Calculated properties

* amorphous InGaZnO4, O vacancy with one H 3.5 Å away (charge 0; as H on metal; the missing O was bonded to 1 In, 1 Ga and 2 Zn; the metals nearest to the vacant site are Zn at 1.6 Å, Ga at 2.1 Å, Zn at 2.2 Å, Zn at 2.2 Å and Zn at 3.6 Å): LAK on r²SCAN geometries (remark: not checked against measurements; a learned potential made the glass; this form is never the stable one in HSE06) RMS field spread σ_B of the whole In, Ga and H EPR hyperfine pattern about its center of gravity 8.9 mT, rms EPR linewidth ΔB_rms (whole pattern, In, Ga and H hyperfine structure, top-contributing nucleus left out) 4.9 mT, spin PR (fraction of the ~170-atom supercell) 0.088